DFT results

arsenic on the gallium site near the Al2O3/In0.5Ga0.5As(110) interface, 9.1 Å toward the In0.5Ga0.5As interior from interface 2, at the lower (110) face of In0.5Ga0.5As against Al2O3, 4 As neighbour shell by DFT (r2SCAN) (remark: one site in one model; shallow levels aren't counted) -> stable charge across the gap of In0.5Ga0.5As 1 e